| Crystal | Case | Functional | Lower frequency of the two S modes orthogonal to the reaction coordinate in a rigid host [cm-1] | S vib. freq. (fixed host, higher of 2 modes ⊥ to path) [cm-1] |
|---|---|---|---|---|
| saddle-point configuration for an inward S hop at the Si-terminated ZrSi2(021) surface | axes c < a < b, 1.6 S atoms/nm², between its most stable site on the surface and that up to 2.58 Å deep | rev-vdW-DF2 | 241 | 386 |